Simulation summary

Crystal & Symmetry & Theory & Computed VBM–CBM gap [eV] \\
\hline
RhSiTe$_{3}$ & R$\bar{3}$ & HSE06 & 0.8 \\
KCdSb & P4/nmm & HSEsol & 0.3 \\